Simulation summary

At the r2SCAN+rVV10 level, Na3AgS2 in Ibam shows an electron band mass of 0.43 m_0.
According to r2SCAN+rVV10, ClIN2Zr2 in Pmmn has an electron band mass of 0.51 m_0.
According to HSE06 with spin-orbit coupling where it matters, MgZn3O4 in Pm-3m has an electron band mass of 0.25 m_0.
According to r2SCAN meta-GGA, Ag4SeS in Amm2 has an electron band mass of 0.40 m_0.
According to r2SCAN+rVV10, ClCrTe in I41md has an electron band mass of 0.86 m_0.
At the r2SCAN meta-GGA level, HfO8Sn2Zr in P2 shows an electron band mass of 0.45 m_0.
At the r2SCAN+rVV10 level, AsMnRb in P4/nmm shows an electron band mass of 0.31 m_0.
According to r2SCAN meta-GGA, CaGeI4 in P21/m has an electron band mass of 0.76 m_0.
At the r2SCAN meta-GGA level, Br2Ga3SbSe2 in Imm2 shows an electron band mass of 0.31 m_0.
At the r2SCAN meta-GGA level, GaSeBr in P3m1 shows an electron band mass of 0.20 m_0.
According to r2SCAN+U, MnNiO6Tl2 in R-3 has an electron band mass of 0.35 m_0.
At the r2SCAN+D3 level, trigonal antimony triiodide shows an electron band mass of 1.10 m_0.